Computed values

LAK on r2SCAN geometries run on a-InGaZnO4 at a low density of 4.75 g/cm³, O atom (bonded to 2 In and 1 Ga; 3.85 Å from the defect) at an O vacancy (charge +2; the missing O was bonded to 2 In and 1 Zn; nearest metals In at 2.5 Å, Zn at 2.6 Å, In at 2.7 Å, Ga at 3.3 Å and Ga at 3.6 Å) (remark: such values missed their lab check; a learned potential made the glass; the structure isn't a minimum in HSE06; includes a lasting rearrangement of the glass) finished: C_Q (e²qQ/h) of ¹⁷O = 3.89 MHz